Calculated properties

| compound | space group | functional | formation energy [eV per atom] |
|---|---|---|---|
| Cs2AgAl3F12 | R-3m | DFT-r2SCAN | -3.45 |
| ScTlPo2 | R-3m | r²SCAN+rVV10 | -0.83 |
| C14H14N12O6Zn | P-1 | r²SCAN+rVV10 | -0.24 |
| CsKZnCl4 | P21/m | r²SCAN+rVV10 | -2.01 |